First-principles data

clean Ge(111)-2x2, adatom model, reaction SiH2I2(g) → SiH2I* + I* (dissociative adsorption; SiH2I goes to the Ge rest atom and I to the Ge adatom) at an adatom and the nearest rest atom (bare Ge and bare Ge), slab model with a 1.66 nm² lateral cell; r²SCAN+rVV10; difference in zero-point energy between the transition state and the adsorbed state: -0.01 eV; difference in zero-point energy between the transition state and the separated reactants: 0.00 eV; zero-point correction to E_ads before reaction: 0.00 eV; zero-point energy correction to the reaction energy from the separated reactants to the product: 0.01 eV